| Crystal | Symmetry | Method | Remark | Energy of mixing from AgHg2InSe4 and AgHg2GaSe4 in the Ama2 structure [meV/atom] |
|---|---|---|---|---|
| ordered AgHg₂In₀.₅Ga₀.₅Se₄ | Pm | MS0 | doubtful: it includes the strain energy of another functional's geometry | 2.461 |